Calculated properties

[scalar-relativistic ωB97M-V] two-atom system of uncharged Mg and Cl in free space, lowest state found, E(AB) − E(A) − E(B) (remark: not checked against measurements): interaction energy at a separation of 0.125 Å = 10370.1 eV, interaction energy at a separation of 0.15 Å = 7615.5 eV, interaction energy at a separation of 0.2 Å = 4442.8 eV, interaction energy at a separation of 0.25 Å = 2791.5 eV, interaction energy at a separation of 0.3 Å = 1873.1 eV, interaction energy at a separation of 0.35 Å = 1332.1 eV
[scalar-relativistic r2SCAN] two-atom system of uncharged Mn and Ge in free space, lowest state found, E(AB) − E(A) − E(B) (remark: not checked against measurements): interaction energy at a separation of 0.6 Å = 694.2 eV, interaction energy at a separation of 0.7 Å = 413.7 eV, interaction energy at a separation of 0.8 Å = 255.8 eV, interaction energy at a separation of 0.9 Å = 158.6 eV, interaction energy at a separation of 1 Å = 98.71 eV, interaction energy at a separation of 1.1 Å = 62.35 eV
[scalar-relativistic Hartree-Fock] two-atom system of uncharged Zr and Pd in free space, lowest state found, E(AB) − E(A) − E(B) (remark: not checked against measurements): interaction energy at a separation of 2.2 Å = -0.034 eV
[scalar-relativistic r2SCAN] an isolated pair of neutral Si and Pd atoms, lowest electronic state found, relative to the separate atoms (remark: not checked against measurements): interaction energy at a separation of 0.5 Å = 1201.9 eV, interaction energy at a separation of 0.6 Å = 685.8 eV, interaction energy at a separation of 0.7 Å = 416.8 eV, interaction energy at a separation of 0.8 Å = 261.2 eV, interaction energy at a separation of 0.9 Å = 161.5 eV, interaction energy at a separation of 1 Å = 97.70 eV
[scalar-relativistic PBE0] two-atom system of uncharged Zr and In in free space, lowest state found, E(AB) − E(A) − E(B) (remark: not checked against measurements): interaction energy at a separation of 2.2 Å = 0.648 eV, interaction energy at a separation of 2.4 Å = -0.886 eV, interaction energy at a separation of 2.6 Å = -1.507 eV
[scalar-relativistic ωB97M-V] two-atom system of uncharged Be and Pt in free space, lowest state found, E(AB) − E(A) − E(B) (remark: not checked against measurements; lacks spin-orbit coupling, which matters here): interaction energy at a separation of 1.3 Å = 5.422 eV, interaction energy at a separation of 1.4 Å = 1.707 eV, interaction energy at a separation of 1.5 Å = -0.598 eV, interaction energy at a separation of 1.6 Å = -1.970 eV
[scalar-relativistic MP2] two-atom system of uncharged Mn and Hg in free space, lowest state found, E(AB) − E(A) − E(B) (remark: not checked against measurements): interaction energy at a separation of 0.3 Å = 10978.0 eV, interaction energy at a separation of 0.35 Å = 7273.3 eV, interaction energy at a separation of 0.8 Å = 446.6 eV, interaction energy at a separation of 0.9 Å = 273.0 eV, interaction energy at a separation of 1 Å = 173.1 eV, interaction energy at a separation of 1.1 Å = 113.2 eV
[scalar-relativistic Hartree-Fock] two-atom system of uncharged Cu and Bi in free space, lowest state found, E(AB) − E(A) − E(B) (remark: not checked against measurements; lacks spin-orbit coupling, which matters here): interaction energy at a separation of 1.8 Å = 6.111 eV, interaction energy at a separation of 2 Å = 2.348 eV, interaction energy at a separation of 2.2 Å = 0.696 eV